Bi2F11Y (Ibam, orthorhombic) by r2SCAN → permittivity at 633 nm (ε1) 1.5, permittivity at 633 nm (ε2) 0.03
GaNaO5U (C2/c, monoclinic) by r2SCAN → hole mass (at 9° from c) 1.5 m_e, hole mass (along b) 2.5 m_e, hole mass (at 9° from the normal to the bc plane) 5.1 m_e
Ba2PtAg3In4 (P-4m2) by r2SCAN → electrons per atom (filled shells, Ba 5p) 6.0, band centre from the Fermi level (filled shells, Ba 5p) -13.80 eV, electrons per atom (filled shells, Pt 5d) 9.2, band centre from the Fermi level (filled shells, Pt 5d) -2.85 eV, electrons per atom (filled shells, Ag 4d) 9.8, band centre from the Fermi level (filled shells, Ag 4d) -5.05 eV
CCr2Si2Zr2 (C2/m, monoclinic) by r2SCAN → states at the Fermi level 0.42 per eV per atom